DFT results

When W₃Al (space group Pm-3n) is calculated with PET-OMAD-S (machine-learned potential), the G_VRH is 128.9 GPa, the modulus of elasticity (Hill average) is 329.4 GPa, the elastic constant C11 is 483.0 GPa, the elastic constant C12 is 129.4 GPa, the elastic constant C44 is 104.1 GPa and the Hill-averaged Poisson ratio is 0.278.

We ran LDA on Rb2CaZnF6 (space group P4/mmm) and found that its G_VRH is 39.48 GPa, its modulus of elasticity (Hill average) is 101.3 GPa, its elastic constant C11 is 153.8 GPa, its elastic constant C12 is 33.50 GPa and its elastic constant C13 is 40.66 GPa.

When CdHg₂Zn₅Se₈ (space group Pm) is calculated with PET-OMat-S (machine-learned potential), the G_VRH is 20.18 GPa, the modulus of elasticity (Hill average) is 53.31 GPa, the Hill-averaged Poisson ratio is 0.321, the speed of sound (longitudinal, polycrystalline) is 3.611 km/s, the transverse elastic wave velocity in the polycrystal is 1.855 km/s and the Debye temperature (elastic) is 208.7 K.

When ScInN2 (space group R-3m) is calculated with PET-OMAD-S (machine-learned potential), the G_VRH is 102.8 GPa, the modulus of elasticity (Hill average) is 258.7 GPa, the elastic constant C11 is 353.4 GPa, the elastic constant C12 is 110.0 GPa, the elastic constant C13 is 87.66 GPa and the elastic constant C33 is 328.9 GPa.

When Zn6S5Te (space group P3m1) is calculated with Stillinger-Weber (force field), the G_VRH is 33.83 GPa, the modulus of elasticity (Hill average) is 91.61 GPa, the elastic constant C11 is 178.9 GPa, the elastic constant C12 is 92.53 GPa, the elastic constant C13 is 72.14 GPa and the elastic constant C33 is 129.6 GPa.

When LaFeO₂S (space group P4/mmm) is calculated with PET-OMat-S (machine-learned potential), the G_VRH is 53.98 GPa, the modulus of elasticity (Hill average) is 141.0 GPa, the elastic constant C11 is 217.5 GPa, the elastic constant C12 is 145.1 GPa, the elastic constant C13 is 41.17 GPa and the elastic constant C33 is 216.7 GPa.

We ran PBE on KInSn (space group F-43m) and found that its G_VRH is 10.68 GPa, its modulus of elasticity (Hill average) is 27.24 GPa, its elastic constant C11 is 41.69 GPa, its elastic constant C12 is 9.53 GPa, its elastic constant C44 is 8.07 GPa and its Hill-averaged Poisson ratio is 0.276.

When YScInN₃ (space group Imm2) is calculated with PBEsol, the G_VRH is 105.7 GPa, the modulus of elasticity (Hill average) is 265.6 GPa, the Hill-averaged Poisson ratio is 0.257, the speed of sound (longitudinal, polycrystalline) is 7.144 km/s and the transverse elastic wave velocity in the polycrystal is 4.087 km/s.

When PbS (Fm-3m) at ambient pressure is measured, the C44 is 25 GPa (single crystal). When PbS (cubic, Fm-3m) at ambient pressure is measured, the shear modulus is 33 GPa (polycrystal, 293 K, isotropic average from single-crystal data), the Young's modulus is 84 GPa (293 K, polycrystal average from single-crystal data), the C12 is 29.8 GPa and the Poisson's ratio is 0.27 (polycrystal, 293 K). When PbS (rock salt, Fm-3m) at ambient pressure is measured, the C11 is 127 GPa (300 K). We ran WC on rock-salt PbS (space group Fm-3m) (at 4 GPa) and found that its G_VRH is 38.05 GPa, its modulus of elasticity (Hill average) is 98.48 GPa, its elastic constant C11 is 198.1 GPa, its elastic constant C12 is 20.49 GPa, its elastic constant C44 is 19.79 GPa and its Hill-averaged Poisson ratio is 0.294.

When W₂MoGe₂Si₄ (space group Cm) is calculated with PET-OMAD-S (machine-learned potential), the G_VRH is 153.5 GPa and the modulus of elasticity (Hill average) is 366.7 GPa.

When PtPdTe₂S₂ (space group P2/m) is calculated with PET-OMat-S (machine-learned potential), the G_VRH is 23.24 GPa, the modulus of elasticity (Hill average) is 59.62 GPa, the Hill-averaged Poisson ratio is 0.283, the speed of sound (longitudinal, polycrystalline) is 3.196 km/s, the transverse elastic wave velocity in the polycrystal is 1.759 km/s and the Debye temperature (elastic) is 205.6 K.

When Sn₅Si₃ (space group R3m) is calculated with PET-OMat-S (machine-learned potential), the G_VRH is 28.92 GPa, the modulus of elasticity (Hill average) is 71.69 GPa, the elastic constant C11 is 87.00 GPa, the elastic constant C12 is 26.15 GPa, the elastic constant C13 is 22.05 GPa and the elastic constant C33 is 98.39 GPa.